| crystal | space group | system | method | remark | result | experiment |
|---|---|---|---|---|---|---|
| TiCrCN | R3m | - | PBE | - | density of states within about 0.2 eV of the Fermi level 0.637 states/eV per atom; mean Fermi velocity 2.771 10⁵ m/s; spin polarisation near the Fermi level 43.37 %; largest spin moment on one atom 2.028 μB; Drude plasma energy (mean over directions) 4.915 eV; Drude plasma energy (in the basal plane) 4.721 eV | - |
| Na5InGe2 | P21/m | - | PBEsol | doubtful: the average over energy may be far from the value at the Fermi level itself, and can even change the other way | density of states within about 0.4 eV of the Fermi level 0.177 states/eV per atom | - |
| OsCdSrO4 | I4mm | - | PBEsol | - | volume 13.2 Å³ per atom | - |
| rocksalt rubidium fluoride | Fm-3m | (110) biaxial strain, ε = -1% | PBE | - | energy relative to the unstrained cell 0.678 meV/atom; mean in-plane stress, positive in tension -0.461 GPa | - |
| PtSnS4 | P2/m | - | PBE+D3(BJ) | - | volume 20.0 Å³ per atom | - |
| dizirconium silicide | I4/mcm | (001) biaxial strain, ε = +4.5% | PBEsol | - | lattice constant a 6.855 Å; lattice constant c 5.132 Å; density 5.799 g/cm³; mean distance to the nearest neighbour 2.778 Å; shortest distance from Zr to its first shell of neighbours 2.884 Å; longest distance from Zr to its first shell of neighbours 3.652 Å | unstrained Zr2Si (C16 tetragonal, I4/mcm): density = 5.96 g/cm³; unstrained Zr2Si (C16, I4/mcm): a = 6.609, c = 5.298 Å |
| ZrAg2BaTe4 | Cmm2 | uniaxial strain ε = +0.5% along [010] | PBE | - | lattice constant a 8.795 Å; lattice constant b 10.66 Å; lattice constant c 6.086 Å; density 5.557 g/cm³; mean distance to the nearest neighbour 2.844 Å; shortest distance from Ba to its first shell of neighbours 3.320 Å | - |
| CdMgTe2 | P3m1 | - | PBEsol | - | bulk modulus 40 GPa | - |
| HgZnSeTe | R3m | (10-10) biaxial strain, ε = -4.5% | Stillinger-Weber (force field) | - | volume 26.6 Å³ per atom | - |
| LiCu2 | P-3m1 | on the lattice of LiAg2 | PET-OMAD-S (machine-learned potential) | without LO-TO splitting | top optical phonon 138 cm⁻¹ | - |
| NbYSe6 | - | 2D sheet | PBE | - | calculated band gap 0.00 eV | - |
| tetratantalum hafnium pentacarbide | R-3m | - | PET-OMAD-S (machine-learned potential) | - | bulk modulus 291 GPa | - |